HSE06 hybrid DFT run on α-rhombohedral elemental boron, substitutional Ge atom (6-fold site), site fraction 1/48 finished: calculated max. energy gap near E_F = 1.623 eV, calculated occupied-unoccupied gap = 0.000 eV; vs measured: undoped B (phase not stated): band gap 1.55 eV (298 K)
DFT-LDA run on Zr4NbN4 (I4/m) finished: density of electronic states g(E) within roughly 0.4 eV on either side of the Fermi level = 0.362 states/eV per atom
DFT (PBEsol) run on diboron trioxide-II(010), slab thickness = 6.9 Å finished: calculated band gap E_g = 6.34 eV; vs measured: bulk B2O3 (α, hexagonal, P3121): band gap 9.0 eV
HSE06 hybrid DFT run on Sc4SiAsS2 (P2/m), Al substituting for Si, 1 in 4 (remark: doubtful: it includes the strain energy of another functional's geometry) finished: substitution energy E_sub = 1.84 eV
DFT (PBEsol) run on BaCF (C2/m), P substituting for C, 1 in 8 finished: total spin moment m_s of the cell = 1 μ_B, largest local magnetic moment (spin contribution) = 0.181 μ_B
DFT (PBEsol) run on monoclinic Ba2WO3F4 (Cc, No. 9), Br substituting for F (site 3 of 4), site fraction 1/16 (remark: doubtful: the cell isn't fully relaxed) finished: substitution energy E_sub = 2.86 eV
SevenNet-l3i5 (machine-learned potential) run on triclinic Co3NiPt4 (P1, No. 1) finished: E_form = -0.08 eV/atom
HSE06 hybrid DFT run on trigonal TiSi3O8 (P3, No. 143), N substituting for O (site 3 of 4), site fraction 1/24 (remark: doubtful: it includes the strain energy of another functional's geometry) finished: substitution energy E_sub = 5.54 eV
DFT (PBEsol) run on monoclinic Zn3SeTe2(010) (Cc, No. 9), slab thickness = 6.3 Å finished: electron affinity (EA) = 3.75 eV
r2SCAN meta-GGA run on triclinic CuZn2WO6 (P1, No. 1), neutral vacancy on the O sublattice (site 5 of 6), 30-atom host supercell finished: mean outward relaxation of the nearest neighbours around the defect = 0.285 angstrom, maximum atomic displacement in the host lattice = 0.937 angstrom
DFT (PBEsol) run on orthorhombic Ti2WCuAl8 (Amm2, No. 38), Hg substituting for Al (next to 6 Al, 2 Cu, 2 Ti and 2 W), site fraction 1/24 finished: substitution energy E_sub = 0.66 eV
PBEsol+DMFT run on hexagonal LaScNiP2 (P63mc, No. 186), neutral La on the Sc site, 30-atom host supercell finished: largest screened d-shell local moment in the paramagnetic phase = 0.029 μ_B, maximum equal-time d-shell moment = 1.003 μ_B